| compound | symmetry | case | method | remark | result |
|---|---|---|---|---|---|
| Sn3GeSi2 | Cm | Pb incorporated on the Sn sublattice (site 2 of 6), 1 in 18 | DFT (r2SCAN) | - | cell length a 14.11 Å; cell length b 4.288 Å; unit-cell edge length c 12.14 Å; doped-site bond distance d_avg, averaged over the 4 nearest neighbours 2.688 Å; ΔV_atom/V_atom 0.489 % |
| AuCu3 | P6_3/mmc | Ag incorporated on the Cu sublattice, 1 in 18 | DFT (r2SCAN) | - | cell length a 5.322 Å; unit-cell edge length c 4.350 Å; doped-site bond distance d_avg, averaged over the 12 nearest neighbours 2.702 Å; ΔV_atom/V_atom 2.000 % |
| Si3Ge2Sn | Cm | Ga substituting for Sn (next to 4 Ge), 1 in 6 | DFT (r2SCAN) | - | cell length a 17.64 Å; cell length b 3.965 Å; unit-cell edge length c 8.031 Å; doped-site bond distance d_avg, averaged over the 4 nearest neighbours 2.439 Å; ΔV_atom/V_atom -1.344 % |
| TiMo3S2Se6 | Cm | Bi incorporated on the S sublattice (next to 1 Mo and 2 Ti), 1 in 4 | r2SCAN+D3(BJ) | - | cell length a 27.05 Å; cell length b 3.292 Å; unit-cell edge length c 5.689 Å; doped-site bond distance d_avg, averaged over the 3 nearest neighbours 3.001 Å; ΔV_atom/V_atom 2.397 % |
| WCo2Pt | I-4m2 | - | DFT (r2SCAN) | - | cell length a 3.708 Å; unit-cell edge length c 7.576 Å |
| Ti3C2As | P6_3/mmc | - | DFT (r2SCAN) | - | cell length a 3.158 Å; unit-cell edge length c 16.93 Å |
| Na2InRhO4 | P2/m | - | DFT (r2SCAN) | - | cell length a 5.466 Å; cell length b 3.179 Å; unit-cell edge length c 5.622 Å |
| Ca2Pd2Si | Fdd2 | - | DFT (r2SCAN) | - | cell length a 9.917 Å; cell length b 15.13 Å; unit-cell edge length c 5.598 Å |
| Sn2TeSe6 | C2/m | - | HSE06+D3 | - | cell length a 16.84 Å; cell length b 3.848 Å; unit-cell edge length c 7.826 Å; mass density 5.674 g/cm3; mean nearest-neighbour distance 2.708 Å; lattice angle β of the conventional cell 104.4 ° |
| Hf2RuRh | P4/mmm | - | DFT (r2SCAN) | - | cell length a 3.245 Å; unit-cell edge length c 6.428 Å; mass density 13.76 g/cm3; mean nearest-neighbour distance 2.800 Å; shortest interatomic distance 2.798 Å |
| H2VO3 | C2/c | Ta incorporated on the vanadium sublattice, 12.5% Ta | r2SCAN+D3(BJ) | - | cell length a 10.61 Å; cell length b 3.764 Å; unit-cell edge length c 6.102 Å; average distance from the dopant atom to the nearest neighboring atom 1.823 Å; ΔV_atom/V_atom 0.671 % |
| K4HClBr2 | P2/m | - | hybrid DFT (HSE06) | - | cell length a 7.816 Å; cell length b 4.517 Å; unit-cell edge length c 7.848 Å |
| ordered TaW0.5Mo2.5N4 | P3m1 | P incorporated on the N sublattice (site 3 of 8), 12.5% P | DFT (r2SCAN) | - | cell length a 2.893 Å; unit-cell edge length c 23.58 Å; doped-site bond distance d_avg, averaged over the 6 nearest neighbours 2.445 Å; ΔV_atom/V_atom 4.946 % |
| Na2AgPbCl6 | R3 | Ca substituting for Na (site 1 of 2), 1 in 8 | DFT (r2SCAN) | - | cell length a 6.938 Å; unit-cell edge length c 19.03 Å; doped-site bond distance d_avg, averaged over the 6 nearest neighbours 2.752 Å; ΔV_atom/V_atom 1.196 % |
| Co3B2O6 | Pnnm | Cu incorporated on the Co sublattice (site 1 of 2), 1 in 12 | hybrid DFT (HSE06) | not the ground state | cell length a 4.511 Å; cell length b 5.485 Å; unit-cell edge length c 8.457 Å; doped-site bond distance d_avg, averaged over the 6 nearest neighbours 2.100 Å; ΔV_atom/V_atom 0.069 % |
| LiFeO3 | P1 | - | DFT (r2SCAN) | not the ground state | cell length a 4.774 Å; cell length b 4.787 Å; unit-cell edge length c 5.094 Å |